First-principles data

gas-phase dissociation MoCl(PMe3)2⁻ → MoCl(PMe3)⁻ + PMe3
functional: ωB97M-V//ωB97X-D3(BJ)
remark: not checked against measurements
fragmentation energy at 0 K: 0.84 eV

fragmentation of gaseous SeOCl⁺ to SeO⁺ and a neutral Cl atom
functional: ωB97M-V//ωB97X-D3(BJ)
remark: not checked against measurements
fragmentation energy at 0 K: 2.71 eV